[HSE] Ca3SnPb2Hg3O6Cl6 [Cm]: ΔE_mix vs. Cm CaPbHgO2Cl2 and Cm CaSnHgO2Cl2 = -4.153 meV atom⁻¹